We ran scalar-relativistic r²SCAN on an isolated pair of neutral Ga and Os atoms (lowest electronic state found, positive if the Os end is positive) and found that its dipole at 0.8 Å internuclear separation is 1.62 D, its dipole at 0.9 Å internuclear separation is 1.47 D, its dipole at 1 Å internuclear separation is 1.23 D, its dipole at 1.1 Å internuclear separation is 1.04 D, its dipole at 1.2 Å internuclear separation is 0.97 D and its dipole at 1.3 Å internuclear separation is 0.97 D.

When gaseous Ga(MeCp)Me (name: methyl(methylcyclopentadienyl)gallium) is calculated with ωB97M-V without VV10//ωB97X-D3(BJ), the permanent dipole moment (PDM) is 0.93 D.

We ran scalar-relativistic r²SCAN on an isolated pair of neutral Br and Xe atoms (lowest electronic state found, positive if the Xe end is positive) and found that its dipole at 2.2 Å internuclear separation is 1.63 D, its dipole at 2.4 Å internuclear separation is 2.12 D, its dipole at 2.6 Å internuclear separation is 2.29 D, its dipole at 2.8 Å internuclear separation is 2.21 D and its dipole at 3 Å internuclear separation is 1.97 D.

We ran PBE0-D3(BJ) on gaseous SiCpH3 and found that its dipole moment of the molecule, μ is 0.35 D, its HOMO level is -6.50 eV, its calculated E<sub>gap</sub> (HOMO-LUMO) is 5.83 eV, its zero-point correction is 284.3 kJ mol⁻¹, its S°(298 K) is 328 J/(mol K) and its harmonic wavenumber of the most intense infrared absorption is 2208 cm⁻¹.

We ran PBE0-D3(BJ) on gaseous Ti(OH)3 and found that its dipole moment of the molecule, μ is 0.00 D, its HOMO level is -5.59 eV, its calculated E<sub>gap</sub> (HOMO-LUMO) is 4.48 eV, its zero-point correction is 99.0 kJ mol⁻¹, its S°(298 K) is 341 J/(mol K) and its harmonic wavenumber of the most intense infrared absorption is 3991 cm⁻¹.

We ran ωB97M-V without VV10//ωB97X-D3(BJ) on gaseous SnH3F (name: fluorotrihydridotin) and found that its permanent dipole moment (PDM) is 2.79 D.

When gaseous SnEtCl3 (name: trichloro(ethyl)tin) is calculated with ωB97M-V without VV10//ωB97X-D3(BJ), the permanent dipole moment (PDM) is 3.61 D.

We ran ωB97X-D3(BJ) on gaseous SiBr3Cl and found that its electric dipole magnitude is 0.10 D.

When an isolated pair of neutral He and Ru atoms (lowest electronic state found, positive if the Ru end is positive) is calculated with scalar-relativistic r²SCAN, the dipole at 0.3 Å internuclear separation is 0.76 D, the dipole at 0.35 Å internuclear separation is 0.88 D, the dipole at 0.4 Å internuclear separation is 0.98 D, the dipole at 0.45 Å internuclear separation is 1.06 D, the dipole at 0.5 Å internuclear separation is 1.13 D and the dipole at 0.6 Å internuclear separation is 1.23 D.

When the Cl + Hf system (two neutral atoms in free space) (lowest electronic state found, positive if the Hf end is positive) is calculated with scalar-relativistic r²SCAN, the dipole at 1.3 Å internuclear separation is -0.03 D, the dipole at 1.4 Å internuclear separation is 0.37 D, the dipole at 1.5 Å internuclear separation is 0.48 D, the dipole at 1.6 Å internuclear separation is 0.43 D, the dipole at 1.8 Å internuclear separation is 0.26 D and the dipole at 2 Å internuclear separation is 0.41 D.

When gaseous Mo(PF3)6 is calculated with PBE0-D3(BJ), the dipole moment of the molecule, μ is 0.01 D, the HOMO level is -7.93 eV, the calculated E<sub>gap</sub> (HOMO-LUMO) is 6.47 eV, the zero-point correction is 170.9 kJ mol⁻¹, the S°(298 K) is 793 J/(mol K) and the harmonic wavenumber of the most intense infrared absorption is 916 cm⁻¹.

When an isolated pair of neutral Zn and Cs atoms (lowest electronic state found, positive if the Cs end is positive) is calculated with scalar-relativistic r²SCAN, the dipole at 0.7 Å internuclear separation is 1.21 D, the dipole at 0.8 Å internuclear separation is 1.96 D, the dipole at 0.9 Å internuclear separation is 2.69 D, the dipole at 1 Å internuclear separation is 3.82 D, the dipole at 1.1 Å internuclear separation is 4.73 D and the dipole at 1.2 Å internuclear separation is 5.39 D.

We ran PBE0-D3(BJ) on gaseous BMe2(StBu) and found that its dipole moment of the molecule, μ is 1.55 D, its HOMO level is -7.19 eV, its calculated E<sub>gap</sub> (HOMO-LUMO) is 6.94 eV, its zero-point correction is 529.0 kJ mol⁻¹, its S°(298 K) is 434 J/(mol K) and its harmonic wavenumber of the most intense infrared absorption is 1106 cm⁻¹.

When gaseous AlC8ClH19N, the monomer of Al2(NEt2)2(tBu)2Cl2 (from the crystal with space group P-1, 1 formula unit per primitive cell, hypothetical packing copied from the Ga analogue) is calculated with rev-vdW-DF2, the magnitude of the molecular dipole is 2.26 D and the lowest vibrational frequency in the harmonic approximation is 30 cm⁻¹.

We ran scalar-relativistic r²SCAN on the Mo + Te system (two neutral atoms in free space) (lowest electronic state found, positive if the Te end is positive) and found that its dipole at 1.4 Å internuclear separation is 1.13 D, its dipole at 1.5 Å internuclear separation is -0.07 D, its dipole at 1.6 Å internuclear separation is -0.58 D, its dipole at 1.8 Å internuclear separation is -1.71 D, its dipole at 2 Å internuclear separation is -2.41 D and its dipole at 2.2 Å internuclear separation is -3.10 D.

We ran PBE0-D3(BJ) on gaseous Zn(SH)2 and found that its dipole moment of the molecule, μ is 0.92 D, its HOMO level is -7.58 eV, its calculated E<sub>gap</sub> (HOMO-LUMO) is 6.44 eV, its zero-point correction is 47.1 kJ mol⁻¹, its S°(298 K) is 320 J/(mol K) and its harmonic wavenumber of the most intense infrared absorption is 475 cm⁻¹.

We ran ωB97X-D3(BJ) on gaseous MoH2(NH2)Cp(CO)2 (remark: a species has a lower, rearranged form) and found that its electric dipole magnitude is 2.30 D.

When gaseous Ti(HCOO)CpCl2 is calculated with ωB97X-D3(BJ), the electric dipole magnitude is 2.76 D.

We ran ωB97X-D3(BJ) on gaseous Ni(NH2NH)Cp and found that its electric dipole magnitude is 3.59 D.

When gaseous Sr(OH) (name: hydroxostrontium) is calculated with ωB97M-V without VV10//ωB97X-D3(BJ), the permanent dipole moment (PDM) is 1.39 D.

We ran scalar-relativistic r²SCAN on an isolated pair of neutral Kr and Pt atoms (lowest electronic state found, positive if the Pt end is positive) and found that its dipole at 1.4 Å internuclear separation is 0.92 D, its dipole at 1.5 Å internuclear separation is 0.74 D, its dipole at 1.6 Å internuclear separation is 0.47 D, its dipole at 1.8 Å internuclear separation is -0.14 D, its dipole at 2 Å internuclear separation is -0.67 D and its dipole at 2.2 Å internuclear separation is -1.01 D.

When gaseous W(C3H5N)(MeCN)Cl4 (C3H5N has SMILES C=CC[N-2]) (from the crystal with space group P21, 2 formula units per primitive cell, an ordered model of a disordered crystal) is calculated with rev-vdW-DF2 (remark: a free molecule has an imaginary mode), the magnitude of the molecular dipole is 4.09 D, the mean W-Cl bond length is 2.341 Å and the mean W-N bond length is 2.025 Å.

When gaseous SiF2(OSiMe3) (name: difluoro(trimethylsiloxo)silicon) is calculated with ωB97M-V without VV10//ωB97X-D3(BJ), the permanent dipole moment (PDM) is 2.61 D.

When gaseous [LuBr3]2 is calculated with PBE0-D3(BJ), the dipole moment of the molecule, μ is 0.02 D, the HOMO level is -8.57 eV, the calculated E<sub>gap</sub> (HOMO-LUMO) is 5.74 eV, the zero-point correction is 12.2 kJ mol⁻¹, the S°(298 K) is 569 J/(mol K) and the harmonic wavenumber of the most intense infrared absorption is 253 cm⁻¹.